- TiSi2 (Cmcm), Rh migration by the vacancy mechanism, on Si's site, paired with a vacancy of Si, axes a < c < b: PBEsol on r2SCAN geometries (remark: not checked against measurements) binding energy of the solute–vacancy pair (positive values mean binding) -0.18 eV
- AlTi₂C (P6₃/mmc), Sb diffusing by the vacancy mechanism, on Al's site, paired with a vacancy of Al: optB86b-vdW on r2SCAN geometries (remark: not checked against measurements) binding energy of the solute–vacancy pair (positive values mean binding) 0.21 eV
- NbC (Fm-3m), Os migration by the vacancy mechanism, on C's site, paired with a vacancy of C: RPBE on r2SCAN geometries (remark: not checked against measurements; the ideal crystal is unstable in this method) binding energy of the solute–vacancy pair (positive values mean binding) 0.03 eV
- Al₃Ni₂ (P3̄m1), Mo diffusing by the vacancy mechanism, on Ni's site, paired with a vacancy of Ni: optB86b-vdW on r2SCAN geometries (remark: not checked against measurements) binding energy of the solute–vacancy pair (positive values mean binding) 0.82 eV
- AlOs (Pm3̄m), Ta diffusing by the vacancy mechanism, starting from Ta on Os's site and a vacancy of Os, whose lowest pair has Ta moved to Al's site: PBEsol on r2SCAN geometries (remark: not checked against measurements; the host rearranges differently round the pair and the lone vacancy) binding energy of the solute–vacancy pair (positive values mean binding) 0.92 eV
- molybdenum monocarbide (P6̄m2), Be diffusing by the vacancy mechanism, on C's site, paired with a vacancy of C: r²SCAN (remark: not checked against measurements) binding energy of the solute–vacancy pair (positive values mean binding) 0.45 eV
- zirconium monocarbide (Fm3̄m), Mg diffusing by the vacancy mechanism, on Zr's site, paired with a vacancy of Zr: PBEsol on r2SCAN geometries (remark: not checked against measurements) binding energy of the solute–vacancy pair (positive values mean binding) 2.66 eV
- TaB2 (P6/mmm), Bi migration by the vacancy mechanism, on Ta's site, paired with a vacancy of Ta: r²SCAN (remark: not checked against measurements; the ideal crystal is unstable in this method) binding energy of the solute–vacancy pair (positive values mean binding) 0.41 eV
- vanadium mononitride (P6̄m2), Ag diffusing by the vacancy mechanism, on V's site, paired with a vacancy of V: PBEsol on r2SCAN geometries (remark: not checked against measurements; a structure wasn't relaxed in its final electronic state) binding energy of the solute–vacancy pair (positive values mean binding) 0.40 eV
- V2N (P-31m), Be migration by the vacancy mechanism, on V's site, paired with a vacancy of V: PBEsol on r2SCAN geometries (remark: not checked against measurements; a structure wasn't relaxed in its final electronic state) binding energy of the solute–vacancy pair (positive values mean binding) 0.38 eV
- niobium disilicide (P6₂22), Be diffusing by the vacancy mechanism, on Si's site, paired with a vacancy of Si: optB86b-vdW on r2SCAN geometries (remark: not checked against measurements) binding energy of the solute–vacancy pair (positive values mean binding) -0.08 eV
- nickel monoaluminide (Pm3̄m), Zr diffusing by the vacancy mechanism, starting from Zr on Ni's site and a vacancy of Ni, whose lowest pair has Zr moved to Al's site: PBEsol on r2SCAN geometries (remark: not checked against measurements; the host rearranges differently round the pair and the lone vacancy) binding energy of the solute–vacancy pair (positive values mean binding) 0.29 eV